First-principles data

Formula; Symmetry; System; Functional; Remark; Surface energy per unit area [J/m^2]
monoclinic ZnCu2SiS3Se; Cm, monoclinic; (010) facet, 11.1-Å-thick slab; DFT (PBEsol); -; 0.61
Ti5In6; Immm; (001) surface, 6.6 Å film; r²SCAN+D3(BJ); -; 1.66
Ba2NiP; R3m; (11-20) surface, 4.1 Å film; DFT (PBEsol); -; 0.56
cubic AlCu2Pd; F-43m, cubic; (110) facet, 8.3-Å-thick slab; DFT (PBEsol); -; 1.59
TiCo3; P63/mmc; (10-10) surface, 10.9 Å film; PET-OMat-S (machine-learned potential); -; 2.33
Mg3Ga; Pm-3m; (111) surface, 12.4 Å film; optB86b-vdW; doubtful: it includes the strain energy of another functional's geometry; 0.68
Au3Sb2; Ibam; (010) surface, 5.7 Å film; PET-OMAD-S (machine-learned potential); -; 0.53
rhombohedral NiPtFe2; R-3m, rhombohedral; (10-10) facet, 6.0-Å-thick slab; DFT (PBEsol); -; 2.28
GaAl4Sb5; I-4m2; (100) surface, 6.5 Å film; PET-MAD-S 1.6 (machine-learned potential); -; 0.66
orthorhombic AlPt6Mg5; Immm, orthorhombic; (001) facet, 6.2-Å-thick slab; HSE06 hybrid DFT; doubtful: it includes the strain energy of another functional's geometry; 1.47
rhombohedral AuPd2Si4; R-3m, rhombohedral; (10-11) facet, 10.0-Å-thick slab; r2SCAN meta-GGA; -; 0.88
hexagonal AlB2 (aluminum diboride); P6/mmm, hexagonal; (10-11) facet, 10.2-Å-thick slab; SevenNet-l3i5 (machine-learned potential); -; 1.31